First-principles data

a-InGaZnO4 (low density, 5.24 g/cc), O atom (bonded to 1 In and 2 Ga; 3.68 Å from the defect) at an O vacancy (charge +2; the missing O was bonded to 2 Ga and 1 Zn; nearest metals Zn at 2.8 Å, Ga at 3.0 Å, Ga at 3.1 Å, Ga at 3.1 Å and Zn at 3.1 Å) by LAK on r2SCAN geometries (remark: such values missed their lab check; a learned potential made the glass; includes a lasting rearrangement of the glass) → ¹⁷O quadrupole coupling constant (C_Q) 4.43 MHz